Simulation summary

## zinc-blende ZnS, Cl atom occupying a S lattice site (Cl_S), charge +1, atom: Zn with 3 S at 2.28 to 2.29 Å and 1 Cl at 2.57 Å, 2.6 Å from the defect
PBEsol ΔSCF on r2SCAN geometries results
remark: such values missed their lab check, which had only other elements
Zn 2p binding energy shift with respect to the pristine bulk: 0.72 eV

## amorphous In-Zn-O with In:Zn = 1:5, Zn atom (neighbours O at 1.93, 1.94, 1.97 and 2.09 Å; nearest metal Zn at 2.97 Å; 2.36 Å from the defect) at interstitial H (charge +1; as a hydroxyl; nearest metals Zn at 2.4 Å, Zn at 2.6 Å, Zn at 2.6 Å, Zn at 2.8 Å and Zn at 2.9 Å)
LAK ΔSCF on r2SCAN geometries results
remark: not checked against measurements; a learned potential made the glass; includes a lasting rearrangement of the glass; without the cell's charged background, about 0.2 eV higher per unit of positive charge
Zn 2p XPS binding energy shift vs. the mean over Zn atoms in the defect-free film: 0.06 eV

## amorphous In-Ga-Zn-O (In:Ga:Zn = 1:1:2), Zn atom (neighbours O at 1.96, 2.00 and 2.01 Å; H at 1.60 Å; nearest metal Zn at 2.73 Å; 1.6 Å from the defect) at an O vacancy holding one H (charge -1; as H on metal; the missing O was bonded to 1 Ga and 2 Zn; nearest metals Zn at 1.6 Å, Ga at 1.7 Å, Zn at 2.1 Å, Zn at 3.2 Å and Ga at 3.3 Å)
LAK ΔSCF on r2SCAN geometries results
remark: not checked against measurements; a learned potential made the glass; it may ionize in a larger cell; metals trap two of the electrons, and in HSE06 such forms are almost never as stable as charge +1; without the cell's charged background, about 0.2 eV higher per unit of positive charge
Zn 2p XPS binding energy shift vs. the mean over Zn atoms in the defect-free film: -0.11 eV

## amorphous Ga-Zn-O with Ga:Zn = 1:5, Zn atom (neighbours O at 1.96, 1.97 and 2.15 Å; H at 1.65 Å; nearest metal Zn at 2.80 Å; 1.65 Å from the defect) at an O vacancy holding one H (charge -1; as H on metal; the missing O was bonded to 4 Zn; nearest metals Zn at 1.6 Å, Zn at 1.8 Å, Zn at 2.1 Å, Zn at 2.3 Å and Zn at 3.1 Å)
LAK ΔSCF on r2SCAN geometries results
remark: not checked against measurements; a learned potential made the glass; it may ionize in a larger cell; metals trap two of the electrons, and in HSE06 such forms are almost never as stable as charge +1; without the cell's charged background, about 0.2 eV higher per unit of positive charge
Zn 2p XPS binding energy shift vs. the mean over Zn atoms in the defect-free film: 0.30 eV

## amorphous In-Ga-Zn-O (In:Ga:Zn = 2:1:2), Zn atom (neighbours O at 1.88, 1.92, 2.00 and 2.06 Å; nearest metal Zn at 3.00 Å; 3.07 Å from the defect) at interstitial H (charge +1; as a hydroxyl; nearest metals Zn at 2.3 Å, Ga at 2.5 Å, Zn at 2.5 Å, In at 2.7 Å and Ga at 2.9 Å)
HSE06 ΔSCF on r2SCAN geometries results
remark: not checked against measurements; a learned potential made the glass; without the cell's charged background, about 0.2 eV higher per unit of positive charge
Zn 2p XPS binding energy shift vs. the mean over Zn atoms in the defect-free film: -0.13 eV

## low-density non-crystalline InGaZnO4 (mass density 5.24 g/cm³), Zn atom (neighbours O at 1.93 and 1.96 Å; H at 1.62 Å; nearest metal Ga at 2.65 Å; 1.59 Å from the defect) at an O vacancy with one H 2.4 Å away (charge -1; as H on metal; the missing O was bonded to 1 Ga and 2 Zn; the metals nearest to the vacant site are Zn at 1.5 Å, Ga at 1.6 Å, Zn at 1.6 Å, Zn at 3.5 Å and Ga at 3.6 Å)
LAK ΔSCF on r2SCAN geometries results
remark: not checked against measurements; a learned potential made the glass; metals trap two of the electrons, and in HSE06 such forms are almost never as stable as charge +1; without the cell's charged background, about 0.2 eV higher per unit of positive charge
Zn 2p XPS binding energy shift vs. the mean over Zn atoms in the defect-free film: -0.30 eV

## amorphous Ga-Zn-O with Ga:Zn = 5:1, metal atom (of those within 4 Å) whose 1s level changes most at interstitial H (charge +1)
r2SCAN ΔSCF results
remark: not checked against measurements; a learned potential made the glass; without the cell's charged background, about 0.2 eV higher per unit of positive charge; some sites include a lasting rearrangement of the glass
Zn 2p binding energy minus its mean value in the defect-free film (minimum over 11 Zn sites): -0.55 eV
Zn 2p BE shift vs. the defect-free film's Zn mean (highest of 11 sites occupied by Zn): 0.97 eV
Zn 2p core-level shift (CLS) averaged over the 3 sites with 3 O as bonded neighbours and referenced to the mean Zn binding energy in the defect-free film: 0.76 eV
Zn 2p core-level shift (CLS) averaged over the 5 sites with 4 O as bonded neighbours and referenced to the mean Zn binding energy in the defect-free film: 0.14 eV
Zn 2p core-level shift (CLS) averaged over the 3 sites with 5 O as bonded neighbours and referenced to the mean Zn binding energy in the defect-free film: -0.15 eV

## amorphous Ga-Zn-O with Ga:Zn = 1:1, Zn atom (neighbours O at 1.97, 2.03 and 2.14 Å; H at 1.55 Å; nearest metal Ga at 2.90 Å; 1.55 Å from the defect) at interstitial H (charge -1; as H on metal; nearest metals Zn at 1.6 Å, Zn at 2.2 Å, Zn at 2.4 Å, Zn at 2.8 Å and Ga at 2.8 Å)
r2SCAN ΔSCF results
remark: not checked against measurements; a learned potential made the glass; usually not the lowest form at this charge; includes a lasting rearrangement of the glass; without the cell's charged background, about 0.2 eV higher per unit of positive charge
Zn 2p XPS binding energy shift vs. the mean over Zn atoms in the defect-free film: 0.37 eV

## amorphous In-Ga-Zn-O (In:Ga:Zn = 4:2:3), Zn atom (with a share of the trapped electrons; neighbours O at 1.94 and 2.05 Å; H at 1.69 Å; nearest metal Ga at 2.46 Å; 1.45 Å from the defect) at an O vacancy with one H 2.2 Å away (charge -1; as H on metal; the missing O was bonded to 1 In, 1 Ga and 2 Zn; the metals nearest to the vacant site are Zn at 1.4 Å, Ga at 1.5 Å, Zn at 2.0 Å, In at 2.4 Å and Zn at 3.4 Å)
LAK ΔSCF on r2SCAN geometries results
remark: not checked against measurements; a learned potential made the glass; it may ionize in a larger cell; metals trap two of the electrons, and in HSE06 such forms are almost never as stable as charge +1; without the cell's charged background, about 0.2 eV higher per unit of positive charge
Zn 2p XPS binding energy shift vs. the mean over Zn atoms in the defect-free film: 0.07 eV

## amorphous Ga-Zn-O with Ga:Zn = 2:1, Zn atom (with a share of the trapped electrons; neighbours O at 1.98, 2.06 and 2.22 Å; nearest metal Ga at 2.49 Å; 3.62 Å from the defect) at an O vacancy holding one H (charge -1; as H on metal; the missing O was bonded to 2 Ga and 1 Zn; nearest metals Ga at 1.7 Å, Zn at 2.0 Å, Ga at 2.5 Å, Zn at 3.0 Å and Ga at 3.1 Å)
r2SCAN ΔSCF results
remark: not checked against measurements; a learned potential made the glass; metals trap two of the electrons; without the cell's charged background, about 0.2 eV higher per unit of positive charge
Zn 2p XPS binding energy shift vs. the mean over Zn atoms in the defect-free film: 0.03 eV

## amorphous In-Zn-O with In:Zn = 1:2, Zn atom (with a share of the trapped electrons; neighbours O at 1.98, 2.03 and 2.04 Å; nearest metal Zn at 2.35 Å; 2.24 Å from the defect) at interstitial H (charge -1; as a hydroxyl; nearest metals Zn at 2.2 Å, In at 2.5 Å, Zn at 2.5 Å, Zn at 2.6 Å and Zn at 2.7 Å)
r2SCAN ΔSCF results
remark: not checked against measurements; a learned potential made the glass; it may ionize in a larger cell; metals trap two of the electrons, and in HSE06 such forms are almost never as stable as charge +1; includes a lasting rearrangement of the glass; without the cell's charged background, about 0.2 eV higher per unit of positive charge
Zn 2p XPS binding energy shift vs. the mean over Zn atoms in the defect-free film: -0.20 eV

## amorphous In-Ga-Zn-O (In:Ga:Zn = 2:1:1), nearest metal to an H on metal at an O vacancy holding one H (charge -1; with two electrons trapped on metals)
LAK ΔSCF on r2SCAN geometries results
remark: not checked against measurements; a learned potential made the glass; without the cell's charged background, about 0.2 eV higher per unit of positive charge; most sites may ionize in a larger cell; some sites include a lasting rearrangement of the glass; most sites are probably less stable than at charge +1
Zn 2p binding energy minus its mean value in the defect-free film (minimum over 13 Zn sites): -0.53 eV
Zn 2p BE shift vs. the defect-free film's Zn mean (highest of 13 sites occupied by Zn): 0.44 eV
ΔE_B(Zn 2p) averaged over the 9 sites with a first coordination shell of 3 O and 1 H, measured from the mean Zn value in the film without defects: 0.08 eV
ΔE_B(Zn 2p) averaged over the 4 sites with a first coordination shell of 4 O and 1 H, measured from the mean Zn value in the film without defects: -0.23 eV

## amorphous In-Ga-Zn-O (In:Ga:Zn = 1:2:1), Zn atom (neighbours O at 1.86, 1.96, 1.97 and 2.11 Å; nearest metal Zn at 2.68 Å; 3.55 Å from the defect) at interstitial H (charge +1; as a hydroxyl; nearest metals Ga at 2.3 Å, In at 2.6 Å, Ga at 2.8 Å, Ga at 2.8 Å and Ga at 2.9 Å)
r2SCAN ΔSCF results
remark: not checked against measurements; a learned potential made the glass; without the cell's charged background, about 0.2 eV higher per unit of positive charge
Zn 2p XPS binding energy shift vs. the mean over Zn atoms in the defect-free film: 0.55 eV

## amorphous In-Ga-Zn oxide (In:Ga:Zn = 1:1:4), Zn atom (with a share of the trapped electrons; neighbours O at 2.03, 2.06 and 2.06 Å; nearest metal Zn at 2.45 Å; 2.31 Å from the defect) at interstitial H (charge -1; as a hydroxyl; nearest metals Zn at 2.3 Å, Zn at 2.5 Å, Zn at 2.5 Å, Zn at 2.6 Å and Zn at 2.9 Å)
LAK ΔSCF on r2SCAN geometries results
remark: not checked against measurements; a learned potential made the glass; metals trap two of the electrons, and in HSE06 such forms are almost never as stable as charge +1; includes a lasting rearrangement of the glass; without the cell's charged background, about 0.2 eV higher per unit of positive charge
Zn 2p XPS binding energy shift vs. the mean over Zn atoms in the defect-free film: 0.28 eV

## amorphous Ga-Zn-O with Ga:Zn = 1:2, Zn atom (neighbours O at 1.96, 2.01 and 2.05 Å; H at 1.70 Å; nearest metal Zn at 2.90 Å; 1.7 Å from the defect) at an O vacancy holding two H (charge 0; as two H on metals; the missing O was bonded to 4 Zn; nearest metals Zn at 1.6 Å, Zn at 1.8 Å, Zn at 2.3 Å, Zn at 2.6 Å and Zn at 3.4 Å)
HSE06 ΔSCF on r2SCAN geometries results
remark: not checked against measurements; a learned potential made the glass
Zn 2p XPS binding energy shift vs. the mean over Zn atoms in the defect-free film: 0.38 eV

## amorphous In-Zn-O with In:Zn = 1:1, Zn atom (neighbours O at 1.87, 1.87 and 1.93 Å; nearest metal In at 3.04 Å; 2.4 Å from the defect) at an O vacancy (charge +2; the missing O was bonded to 2 In and 2 Zn; nearest metals Zn at 2.4 Å, In at 2.5 Å, Zn at 2.7 Å, In at 2.8 Å and Zn at 2.9 Å)
r2SCAN ΔSCF results
remark: not checked against measurements; a learned potential made the glass; without the cell's charged background, about 0.2 eV higher per unit of positive charge
Zn 2p XPS binding energy shift vs. the mean over Zn atoms in the defect-free film: 0.94 eV